Ge atom inserted into amorphous SiOCN containing 11% H, charge 0, mean over cells' lowest sites by r²SCAN (remark: the glass is a bond-switching model) -> Bader charge of Ge 0.86 e, total magnetisation 0.0 μB
quartz-type GeO2, substitutional yttrium on the germanium site (YGe), charge -1, atom: Ge with 4 O at 1.70 to 1.78 Å, 3.4 Å from the defect by r²SCAN -> ground-state Bader charge of Ge 2.48 e, Ge Bader charge variation ΔQ with respect to the perfect lattice -0.04 e